r²SCAN gives VMnCuS<sub>4</sub> (Imma, #74) (at a temperature of 300 K) a frequency below which heat is carried (50%) of 45 cm-1 and a frequency below which heat is carried (90%) of 111 cm-1.
r²SCAN+rVV10 gives SnAu<sub>2</sub>BaSeS<sub>3</sub> (P1, #1) (at a temperature of 300 K) a frequency below which heat is carried (50%) of 26 cm-1 and a frequency below which heat is carried (90%) of 68 cm-1.
r²SCAN predicts that HfNd<sub>2</sub>S<sub>5</sub> (Pnma, #62) (at a temperature of 300 K) has a frequency below which heat is carried (50%) of 44 cm-1 and a frequency below which heat is carried (90%) of 111 cm-1.
r²SCAN gives magnesium sulfide (R3m, #160) (at a temperature of 300 K) a frequency below which heat is carried (50%) of 96 cm-1 and a frequency below which heat is carried (90%) of 182 cm-1.
r²SCAN predicts that SbO2F (Cc) (at 600 K) has a frequency below which heat is carried (50%) of 77 cm-1 and a frequency below which heat is carried (90%) of 144 cm-1.
r²SCAN predicts that polar orthorhombic zirconia (at a temperature of 300 K) has a frequency below which heat is carried (50%) of 85 cm-1 and a frequency below which heat is carried (90%) of 278 cm-1.
r²SCAN predicts that La<sub>5</sub>B<sub>4</sub>N<sub>9</sub> (Pbcm, #57) (at a temperature of 300 K) has a frequency below which heat is carried (50%) of 51 cm-1 and a frequency below which heat is carried (90%) of 145 cm-1.
r²SCAN gives chalcopyrite GaInP<sub>2</sub> (at a temperature of 300 K) a frequency below which heat is carried (50%) of 54 cm-1 and a frequency below which heat is carried (90%) of 98 cm-1.
r²SCAN predicts that molybdenum trioxide (Pc, #7) (at a temperature of 600 K) has a frequency below which heat is carried (50%) of 88 cm-1 and a frequency below which heat is carried (90%) of 370 cm-1.
r²SCAN gives Mo<sub>2</sub>ScO<sub>7</sub>F (P2/c, #13) (at a temperature of 300 K) a frequency below which heat is carried (50%) of 77 cm-1 and a frequency below which heat is carried (90%) of 354 cm-1.
r²SCAN+rVV10 predicts that AlInS<sub>3</sub> (Cmc2<sub>1</sub>, #36) (at a temperature of 600 K) has a frequency below which heat is carried (50%) of 38 cm-1 and a frequency below which heat is carried (90%) of 142 cm-1.
r²SCAN+rVV10 gives Ba2CaIn2As4 (C2/m) (at 600 K) a frequency below which heat is carried (50%) of 35 cm-1 and a frequency below which heat is carried (90%) of 93 cm-1.